{"formula": "clean strained Si(001)-(2×1), ε∥ = +3.0%", "case": "reaction C (second layer) + Si (top layer) → C (top layer) + Si (second layer) (direct exchange between the top two layers; the two bonded atoms swap places directly, with no adatom or vacancy to help), surface cell area 2.51 nm²", "xc": "HSE06-D3(BJ)//r2SCAN+rVV10", "remark": "not checked against measurements; a bare dimer is flat rather than buckled in some state; a structure isn't fully relaxed; its electronic state is in doubt; on this stretched face a flat dimer may be lower; the path was followed in a higher electronic state; the reference surface relaxed to a lower form; the surface rearranged as it relaxed", "activation energy [eV]": 1.37}